Compound; Case; Method; Remark; Result
methylated amorphous SiO₂ with 2.8 Si-CH₃/nm² and 1.4 OH/nm² (model of SiOCH); reaction O-H* + Ru(acac)2(CO)2 → O-Ru(acac)(CO)2* + Hacac (Ru(acac)2(CO)2 = bis(acetylacetonato)dicarbonylruthenium), 1.45 nm² surface unit cell; HSE06-D3(BJ)//r²SCAN+rVV10; "r2SCAN+rVV10 missed its lab check on barriers; one patch of a glass that a learned potential made; the slab may have a lower form"; "activation barrier relative to the adsorbed state 1.13 eV; ETS relative to the separated reactants -0.05 eV"
amorphous In-Zn-O with In:Zn = 1:1; "In atom (neighbours O at 2.05, 2.07, 2.11 and 2.20 Å; H at 2.07 Å; nearest metal Zn at 3.05 Å; 2.07 Å from the defect) at interstitial H (charge 0; as H on metal; nearest metals Zn at 1.7 Å, In at 2.1 Å, In at 2.4 Å, In at 3.0 Å and In at 3.3 Å)"; r²SCAN; "a learned potential made the glass; the structure isn't a minimum in HSE06; this form is never the stable one in HSE06"; "l = 0 component of the spin population in the atom's PAW augmentation sphere -0.005 electrons; p contribution to the atom's net spin in its projector augmented-wave (PAW) sphere 0.001 electrons; atomic d spin population ρd within the PAW radius 0.010 electrons"
aqueous conversion of H₃PO₄ and GeH(OH)(GeH₃)₂ into H₂O and P(O)(OH)₂(OGeH(GeH₃)₂); 1 M undissociated species in pure water, implicit solvent only; ωB97M-V/SMD//B3LYP-D4; checked against only a few measurements; "Gibbs free energy of reaction at 25 °C -14.9 kJ mol⁻¹; change in electronic energy on reaction -38.3 kJ mol⁻¹"
dissociation of adsorbed HBr into adsorbed Br and H atoms on the Si-terminated (021) surface of C49-TiSi₂ (lattice constants a < c < b); -; harmonic transition-state theory on r²SCAN+rVV10//rev-vdW-DF2; the same calculation in rev-vdW-DF2 missed its lab check on barriers; "log10 of the forward rate constant in s⁻¹ at 200 °C 12.4; log10 of the forward rate constant in s⁻¹ at 300 °C 12.3; log10 of the forward rate constant in s⁻¹ at 400 °C 12.3; log10 of the reverse rate constant in s⁻¹ at 300 °C, per site at unit coverages -3.7; log10 of the reactive uptake coefficient per gas-surface collision at T = 300 °C -0.3"
rutile-phase TiO₂ containing 2 Sc in place of Ti and 2 F in place of O per 8 formula units; lowest in energy of the arrangements tried, relaxed to σij = 0, P1 space group, indexed on the ideal rutile cell with a ≤ b; PBEsol on r²SCAN+rVV10 geometries; not checked against measurements; "site-averaged aa component of the O Born effective charge tensor -2.75 e; site-averaged b-axis Born effective charge of oxygen -2.75 e; average Born effective charge of O along the c axis -3.27 e; site-averaged aa component of the F Born effective charge tensor -1.63 e; site-averaged b-axis Born effective charge of fluorine -1.57 e; average Born effective charge of F along the c axis -1.76 e"
bare Cu(111); ordered monolayer of the phosphonic acid C6H2F5O3P (R-PO(OH)2 → RPO3H* + ½ H2, R = pentafluorophenyl); r²SCAN+rVV10 on rev-vdW-DF2 geometries; this kind of calculation missed its lab check; molecular areal density of lowest energy per molecule (candidates 2.6, 3.04 and 3.64) 3.64 molecules/nm²
Al replacing Ti in the TiN(001) / a-HfO₂ / TiN(001) stack; outermost electrode layer at interface 1, site coordinated by 5 N + 1 O, 8.6×10¹³ cm⁻²; GGA-PBEsol; "one site in one model; not checked against measurements"; ΔHf at the electrode Fermi level vs. fcc Al and hcp Ti 1.68 eV
m-HfO₂; point defect Si_Hf, neutral, Si relaxed off-center, defect concentration 1 × 10²⁰ cm⁻³, directionally averaged; r²SCAN + T-matrix and Boltzmann transport; "this method missed its lab check; the host's anharmonic force constants fit less well than usual"; "phonon heat conductivity at a temperature of 200 K 13.6 W/(m·K); phonon heat conductivity at a temperature of 400 K 7.65 W/(m·K); phonon heat conductivity at a temperature of 600 K 5.51 W/(m·K)"